Simulation summary

Calculations on Nb solute at the Σ5(310)[001] STGB in bcc Mo (one solute atom per 0.78 nm²) with r2SCAN meta-GGA (remark: not checked against measurements) yield an E(solute at its most stable site on either fracture surface) − E(solute on a substitutional site in bulk Mo) of -0.23 eV.
Calculations on Ni at the coincidence-site interface joining Mo(001) to TiN(001) (one solute atom per 0.79 nm², matched at 8:9 surface cells, rotated by 45°, TiN strained by -0.7% and -0.7%) with r2SCAN meta-GGA (remark: not checked against measurements; an idealized interface, with no sites tried inside the TiN) yield a surface segregation energy, substitutional solute in bulk Mo to the TiN fracture surface, negative if bound of 1.24 eV.